HSE06 on r²SCAN geometries run on amorphous In-Ga-Zn oxide (In:Ga:Zn = 3:1:2), In atom (neighbours O at 2.07, 2.11, 2.15, 2.19, 2.28 and 2.54 Å; nearest metal Ga at 3.12 Å; 5.23 Å from the defect) at an O vacancy (charge +1; the missing O was bonded to 3 In; nearest metals In at 2.1 Å, In at 2.3 Å, In at 3.0 Å, Zn at 3.4 Å and Zn at 3.4 Å) (remark: a learned potential made the glass; it may ionize in a larger cell; this form is never the stable one in HSE06) finished: s-like net spin within the atom's PAW radius = 0.003 electrons, np↑ − np↓ within the atomic PAW sphere = 0.000 electrons, nd↑ − nd↓ in the atom's PAW sphere = 0.000 electrons
LAK on r²SCAN geometries run on amorphous oxide of In and Zn in the atomic ratio 1:2, In atom (neighbours O at 2.09, 2.09, 2.10, 2.15 and 2.33 Å; nearest metal Zn at 3.11 Å; 4.37 Å from the defect) at an O vacancy (charge +1; the missing O was bonded to 4 In; nearest metals In at 1.9 Å, In at 2.0 Å, In at 2.5 Å, Zn at 2.9 Å and In at 3.0 Å) (remark: a learned potential made the glass; it may ionize in a larger cell; this form is never the stable one in HSE06) finished: s-like net spin within the atom's PAW radius = 0.001 electrons, np↑ − np↓ within the atomic PAW sphere = 0.000 electrons, nd↑ − nd↓ in the atom's PAW sphere = 0.000 electrons
DFT (r2SCAN) run on amorphous In-Ga-Zn-O (In:Ga:Zn = 2:1:3), O atom (neighbours Zn at 1.96 Å (which has 4 O), Zn at 1.98 Å (4 O), Zn at 2.15 Å (4 O), In at 2.22 Å (6 O); H at 2.28 Å; 2.28 Å from the defect) at interstitial H (charge 0; as H on metal; nearest metals Zn at 1.7 Å, In at 2.0 Å, Zn at 2.8 Å, Zn at 2.9 Å and Zn at 3.0 Å) (remark: a learned potential made the glass; the structure isn't a minimum in HSE06; this form is never the stable one in HSE06) finished: s-like net spin within the atom's PAW radius = 0.004 electrons, np↑ − np↓ within the atomic PAW sphere = 0.133 electrons
HSE06 on r²SCAN geometries run on amorphous In-Ga-Zn-O (In:Ga:Zn = 3:1:1), Ga atom (neighbours O at 1.80, 1.85 and 1.85 Å; nearest metal In at 3.02 Å; 1.98 Å from the defect) at an O vacancy (charge +1; the missing O was bonded to 3 In and 1 Ga; nearest metals In at 1.9 Å, Ga at 2.0 Å, In at 2.7 Å, In at 2.7 Å and In at 3.6 Å) (remark: a learned potential made the glass; this form is never the stable one in HSE06) finished: s-like net spin within the atom's PAW radius = 0.024 electrons, np↑ − np↓ within the atomic PAW sphere = 0.047 electrons, nd↑ − nd↓ in the atom's PAW sphere = 0.014 electrons
DFT (r2SCAN) run on amorphous In-Ga-Zn-O (In:Ga:Zn = 3:2:1), H atom (neighbours Ga at 1.64 Å (which has 3 O), Zn at 1.80 Å (4 O); nearest O at 2.60 and 2.60 Å) at an O vacancy holding one H (charge 0; as H on metal; the missing O was bonded to 1 In, 1 Ga and 1 Zn; nearest metals Zn at 1.9 Å, Ga at 1.9 Å, In at 2.2 Å, Ga at 3.3 Å and Ga at 3.8 Å) (remark: a learned potential made the glass; this form is never the stable one in HSE06) finished: s-like net spin within the atom's PAW radius = 0.010 electrons
DFT (r2SCAN) run on amorphous In-Ga oxide (In:Ga = 1:5), H atom (neighbours Ga at 2.06 Å (which has 4 O); nearest O at 2.21 and 2.46 Å; H at 2.20 Å) with the most spin in its sphere at an O vacancy holding two H (charge +1; as two H on metals; the missing O was bonded to 1 In and 3 Ga; nearest metals Ga at 2.1 Å, Ga at 2.3 Å, In at 2.3 Å, Ga at 2.9 Å and In at 3.6 Å) (remark: a learned potential made the glass; the structure isn't a minimum in HSE06; this form is never the stable one in HSE06) finished: s-like net spin within the atom's PAW radius = 0.313 electrons
LAK on r²SCAN geometries run on amorphous In-Ga-Zn-O (In:Ga:Zn = 1:4:1), Ga atom (neighbours O at 1.84, 1.85, 1.88 and 1.89 Å; nearest metal Ga at 3.14 Å; 4.55 Å from the defect) at an O vacancy (charge +1; the missing O was bonded to 1 In and 1 Ga; nearest metals Ga at 1.9 Å, In at 1.9 Å, Ga at 2.7 Å, Zn at 3.0 Å and Ga at 3.6 Å) (remark: a learned potential made the glass; this form is never the stable one in HSE06) finished: s-like net spin within the atom's PAW radius = 0.002 electrons, np↑ − np↓ within the atomic PAW sphere = 0.002 electrons, nd↑ − nd↓ in the atom's PAW sphere = 0.001 electrons
LAK on r²SCAN geometries run on a-InGaZnO4, O atom (neighbours Ga at 1.81 Å (which has 3 O), Zn at 1.99 Å (4 O), In at 2.16 Å (6 O); 1.86 Å from the defect) at an O vacancy (charge +1; the missing O was bonded to 2 Ga and 1 Zn; nearest metals Ga at 1.7 Å, Ga at 1.8 Å, Zn at 2.0 Å, In at 3.7 Å and Zn at 3.8 Å) (remark: a learned potential made the glass; this form is never the stable one in HSE06) finished: s-like net spin within the atom's PAW radius = 0.012 electrons, np↑ − np↓ within the atomic PAW sphere = 0.084 electrons